First-principles data

* tetragonal SnGe2Se6 in I-42d: r2SCAN meta-GGA density 4.57 g/cm³, energy above competing phases 19 meV/atom, cohesive energy 3.24 eV/atom
* tetragonal Li2CdSnTe4 in I-42m: HSE06 hybrid DFT calculated least direct gap 1.61 eV
* tetragonal PbLa2S4 in I-42d: r2SCAN meta-GGA formation energy -2.0 eV per atom
* orthorhombic K2Zn3Te4 in Ibam: r2SCAN+rVV10 volume 31 Å³ per atom